Computed values

compound  case  functional  r_min(Rh–C), leaving ligand, reactant [Å]  r_max(Rh–C), leaving ligand, reactant [Å]  sum of Wiberg-Mayer bond orders to the leaving ligand  QTAIM charge of the leaving ligand in the reactant [e]  electronic dissociation energy with fragments kept at their geometries in the reactant [kJ/mol]
the gas-phase reaction RhCp(vtms)(CO) → RhCp(CO) + SiMe3(vinyl)  vtms: vinyltrimethylsilane  PBE0-D3(BJ)  2.115  2.151  1.02  -0.12  274